At the MS2 level, a (0001)-oriented β-N4Si3 surface (thickness t = 7.3 Å) shows a calculated band gap of 2.16 eV. Experiment gives bulk N4Si3 (amorphous) a band gap of 5.0 eV (approximate value). According to PBEsol, FeNi (space group P-6m2, no. 187) has an a-axis lattice constant of 2.468 Å, a unit-cell parameter c of 4.060 Å, a mass per unit volume of 8.878 g/cm³, a mean nearest-neighbour distance of 2.468 Å and a shortest interatomic distance of 2.468 Å. Experimentally, FeNi (tetrataenite, P4/mmm) has a density of 8.28 g/cm³.